DFT results

| Compound | Theory | Remark | Thermochemical threshold at 0 K [eV] |
|---|---|---|---|
| formation of the Ta(O)H⁺/O⁻ ion pair in electron collisions with free TaO2H molecules | CCSD(T)//ωB97X-D3(BJ) | not checked against measurements; a ground state's spin is unsure | 13.56 |